First-principles data

compound & system & theory & remark & areal density of contacts from the film's Y to the electrode's Nb [per nm²] & shortest length of contacts from the film's Y to the electrode's Nb [Å] & mean length of contacts from the film's Y to the electrode's Nb [Å] \\
\hline
shorted thin-film capacitor of wurtzite-structured Al0.75Y0.25N(0001) with Nb-terminated NbN(111) as top and bottom electrodes & single-domain film 8 cation planes thick, atomically sharp contacts, less abundant cation ordered in zigzag chains, rock-salt NbN strained to match the film, interface at the tail of the polarization vector & r2SCAN+rVV10 & not checked against measurements; the electrode is strained by up to 7.4%; an electrode reconstructed & 8.1 & 3.20 & 3.26 \\